Task: estimate the SevenNet-0 (machine-learned potential) result for wolframite-type magnesium molybdate.
Answer: bulk modulus 120 GPa

Q: What does DFT-PBEsol give for Ga2BaB2O7 in R32?
A: The formation energy from the elements is -2.40 eV per atom.

Task: estimate the DFT-PBEsol result for an Y_{Ag}^{0} center in AgYBaSSe2 in Cmcm (36-atom simulation cell, with respect to the elemental phases).
Answer: energy of formation -0.26 eV

Task: estimate the hybrid DFT (HSE06) result for the (001) surface plane of NbScB3 in Cmcm (6.2 Å thick).
Answer: theoretical Eg 0.00 eV

Q: What does vdW-DF3-opt1 give for the (11-20) surface plane of Mo2Zr2C3 in R3m (7.9 Å thick)?
A: The workfunction is 3.67 eV.

Q: What does r2SCAN+D4 give for a Se_{Te} center (site 1 of 6) in In3SbTe6 in P21/m (1 out of 24)?
A: The substitution energy E_sub is -0.41 eV.

Task: estimate the HSE12s result for Rh substituting for Ta in Ta2Si in I4/mcm (1 in 16).
Answer: electronic density of states near the Fermi level (within about 0.4 eV) 0.443 states/eV per atom

Task: estimate the WC result for a W_{Ca} center in CaF2 (calcium difluoride) in Fm-3m (1 out of 8).
Answer: net magnetic moment of the simulation cell (spin only) 4 Bohr magnetons and largest local spin magnetic moment μ_spin 2.472 Bohr magnetons

Task: estimate the AM05 result for a Nb_{Cu} center in chalcopyrite copper aluminum telluride (1 out of 8) (remark: doubtful: it includes the strain energy of another functional's geometry).
Answer: substitution energy E_sub 3.19 eV

Q: What does DFT (r2SCAN) give for a Zr_{Hf} center (site 2 of 4) in ordered HfS0.75SeTe0.25 in P3m1 (doped with 6.25% zirconium) (remark: doubtful: the k-mesh, or the interpolation on it, may be too coarse)?
A: The electronic density of states near the Fermi level (within about 0.4 eV) is 0.148 states/eV per atom.

Task: estimate the DFT (r2SCAN) result for Pt2Nb3Zr3 in R32.
Answer: cell volume per atom 18.6 Å³/atom

Q: What does hybrid DFT (HSE06) give for a film, in (0001) orientation, of Al (aluminium) (thickness of about 14 Å, with substitution of the outermost Al by In)?
A: The theoretical Eg is 0.00 eV.

Task: estimate the r2SCAN+D3(BJ) result for an O_{N} center (site 4 of 7) in Al3Sc4N7 in Cm (1 out of 21) (remark: doubtful).
Answer: substitution energy E_sub -2.69 eV

Task: estimate the OFR2 result for a Va_{Ta}^{0} center in Nb6Ta in I4/mmm (in the tantalum-rich limit, using a cell of 35 atoms) (remark: doubtful: it includes the strain energy of another functional's geometry).
Answer: energy of formation 2.98 eV

Task: estimate the HISS result for the (010) surface of CsSnSb in C2/m (8.9 Å film) (remark: doubtful: it includes the strain energy of another functional's geometry).
Answer: surface energy per unit area 0.28 J m⁻²

Task: estimate the hybrid DFT (HSE06) result for a Ge_{Si} center (next to 2 Ni) in NiPt2HfSi4 in Pm (1 out of 16).
Answer: electronic density of states near the Fermi level (within about 0.4 eV) 0.254 states/eV per atom

Task: estimate the DFT (r2SCAN) result for a La_{Al}^{0} center in AlCuLaSi2 in I-4m2 (25-atom simulation cell, with respect to the elemental phases).
Answer: energy of formation 1.75 eV

Task: estimate the hybrid DFT (HSE06) result for AuNi3La2As4 in P-4m2.
Answer: electronic density of states near the Fermi level (within about 0.4 eV) 0.307 states/eV per atom

Q: What does DFT-PBEsol give for a film, in (001) orientation, of AgYS2 (~12 Å thick, indexed on the ordered crystal's axes)?
A: The lattice parameter a is 6.416 Å, the average nearest-neighbor distance is 2.588 Å and the thickness between the outermost atoms is 10.46 Å.

Q: What does hybrid DFT (HSE06) give for ordered CdTe0.25Se0.5S0.25 in Pm?
A: The theoretical Eg is 1.30 eV.

Q: What does hybrid DFT (HSE06) give for a (100) film of CaZnGa3 (about 8 Å thick, with Eu for the outermost Ca)?
A: The net spin moment is 0.74 μB per atom.

Q: What does hybrid DFT (HSE06) give for the (110) surface of Mo3Cr in P4/mmm (4.3 Å film)?
A: The theoretical Eg is 0.00 eV.

Q: What does hybrid DFT (HSE06) give for a film, in (100) orientation, of ZnRuBaP (~8 Å thick, indexed on the ordered crystal's axes)?
A: The theoretical Eg is 0.00 eV.

Task: estimate the DFT-PBEsol result for a Nb_{Al} center in perovskite AlTi3C (doped with 14.3% niobium).
Answer: electronic density of states near the Fermi level (within about 0.4 eV) 0.654 states/eV per atom